First-principles data

Within r2SCAN+rVV10, a sheet of HfSSe (P3m1) (2 layers) (remark: doubtful) is found to have a CBM depth below vacuum of 5.01 eV. Within DFT (PBE), the (111) surface of Mg2Pb (Fm-3m) (4.0 Å film) is found to have a mean nearest-neighbor separation of 2.945 Å, a height difference between the highest and lowest nuclei in the film of 1.647 Å and a minimum interatomic distance of 2.945 Å. Neutral antisite tellurium on the platinum sublattice in PtSeTe (P3m1) (calculated in a cell of 27 atoms) was studied in r2SCAN meta-GGA, where its DOS within ~0.4 eV of EF equals 0.318 states/eV per atom. Within DFT (PBE), the (010) face of RhPtO4 (Cmmm) (film thickness 6.4 Å) is found to have a calculated band-gap energy of 0.00 eV. The (110) surface of L10 NiFe (P4/mmm) (10.7 Å film) was studied in DFT (PBE), where its magnetic moment per atom equals 1.70 μB per atom. Within DFT (PBEsol), the (100) face of KLaTi2O6 (I-42m) (film thickness 10.9 Å) is found to have a specific surface energy of 0.95 J/m². Within DFT (PBE), the (111) face of RuAg2 (Fm-3m) (film thickness 10.8 Å) is found to have a density of states at the Fermi level of 0.831 states/eV per atom, a spin polarization P close to the Fermi level of -75.97 % and a highest spin moment of any atom of 1.778 Bohr magnetons. Within r2SCAN meta-GGA, Cs3RbGa4S8 (C2) is found to have a calculated band-gap energy of 3.71 eV. Within DFT (PBE), neutral oxygen at an interstitial site in NbSiC2 (P63mc) (32 atoms per supercell, pure elements as reference) is found to have a defect formation enthalpy ΔHf of -1.35 eV. Within DFT (PBE), the (010) surface of TaW (Cmmm) (18.5 Å film) is found to have a DOS within ~0.2 eV of EF of 0.838 states/eV per atom. In the lab, Al (Fm-3m) shows a mean surface energy of 0.98 J/m² (crystal-vapor). Within revPBE+D3(BJ), the (10-10) face of hcp Al (film thickness 12.3 Å) is found to have a specific surface energy of 1.49 J/m². Measurements on ZrN (phase not stated) find a density of 7.09 g/cm³ (cubic). ZrN (P63/mmc) was studied in DFT (PBEsol), where its a equals 3.165 Å, its lattice parameter c equals 5.441 Å, its theoretical density equals 7.404 g/cm³, its mean nearest-neighbor separation equals 2.278 Å and its minimum interatomic distance equals 2.278 Å. Within DFT (PBE), PbGeCSi (R3m) is found to have an a of 3.870 Å and a lattice parameter c of 18.96 Å. Within DFT-LDA, the (110) face of Fe2CoNi (P4/mmm) (film thickness 6.1 Å) is found to have a mean nearest-neighbor separation of 2.354 Å, a height difference between the highest and lowest nuclei in the film of 4.079 Å and a minimum interatomic distance of 2.305 Å. LaRu2P2 (I4/mmm) was studied in DFT (PBE), where its heat of formation equals -1.04 eV/atom. Within DFT-LDA, a neutral oxygen monovacancy in InLiO (Cmmm) (-0.8% biaxial strain in the (110) plane of the ordered structure, 24-atom supercell) is found to have a DOS within ~0.4 eV of EF of 0.168 states/eV per atom.